Formula & Space group & measured & Functional & Calculated band-gap energy [eV] \\
\hline
Te₂Br & C2/m & Te2Br (phase not stated): band gap = 0.6 eV (single crystal, electrical conductivity vs temperature) & DFT-HSE06 & 1.06 \\
VCoY₂N₄ & C2/m & - & DFT-HSE06 & 0.39 \\